Within r2SCAN+rVV10, trigonal ordered SnS$_{1.5}$Te$_{0.5}$ in #156 is found to have a density of electronic states g(E) within roughly 0.4 eV on either side of the Fermi level of 0.227 states/eV per atom. Within DFT (PBE), a substitutional phosphorus impurity at the carbon site (site 1 of 3) in moissanite-6H (SiC) (1 in 24) is found to have a calculated maximum bandgap in the neighbourhood of the Fermi energy of 1.284 eV and a calculated energy gap between occupied and unoccupied states of 0.000 eV. As measured, undoped SiC (6H, P63mc) has a band gap of 3.0 eV (300 K). Hf2S3Se in Cm was studied in r2SCAN+D3(BJ), where its mean interlayer distance equals 5.987 Å. Within DFT (PBEsol), the (11-20) surface of CuInSSe in P3m1 (8.0 Å film) is found to have a valence band maximum below the vacuum level of 5.13 eV.